DFT results

## TiV2O4 (P-1), (11-2) surface, on: cation
r2SCAN+U results
cation-site CO adsorption energy: -1.06 eV
cation-site H2O adsorption energy: -0.79 eV
CO adsorption energy minus H2O adsorption energy on a metal/metalloid cation: -0.27 eV